Calculated properties

LaIrGe in P213, (001) surface, 9.7 Å film / r²SCAN / surface energy γ 1.3 J/m2
Ca4BiTe2I(100) surface in I4/mmm, d_slab = 6.3 Å / r²SCAN / surface energy γ 0.3 J/m2
Zr6MnSi2 in P31m / r²SCAN / cell length a 7.474 Å / cell length c 3.591 Å
WMo2S4Te2 in Cm, ultrathin sheet, 1 ML / rev-vdW-DF2 / m_h* (harmonic average over directions) 0.667 m₀
Y2NCl3 in Pbcn, neutral Cl vacancy (8-fold site), 24-atom cell / r²SCAN / calculated energy gap between occupied and unoccupied states 0.000 eV
cubic perovskite BaNbO3 in Pm-3m, Yb substituting for Ba, 1 in 8 / HSE06 (remark: doubtful: it includes the strain energy of another functional's geometry) / substitution energy 0.9 eV
HfWO4(110) surface in I41md, d_slab = 4.8 Å / r²SCAN / ionization potential (IP) 4.5 eV
rhombohedral cadmium metastannate / r²SCAN / calculated widest band gap in the vicinity of the Fermi level 1.800 eV / calculated energy gap between occupied and unoccupied states 1.800 eV; vs experiment: band gap 3.07 eV (ilmenite)